Simulation summary

Compound & Symmetry & Method & Result \\
\hline
F6 Na1 Rb2 Sc1 & Fm$\bar{3}$m & PBE & ρ 3.50 g/cm3; decomposition energy (negative if stable) -33 meV atom⁻¹; cohesive energy E$_{c}$ 4.68 eV atom⁻¹ \\
Br2 Cl2 Se15 & C2 & r²SCAN+rVV10 & computed electronic band gap 1.10 eV \\